{"compound": "Pb6SeTe5", "space_group": "P2/m", "method": "DFT (PBE)", "remark": "without LO-TO splitting", "highest Γ-point phonon frequency [cm-1]": 116}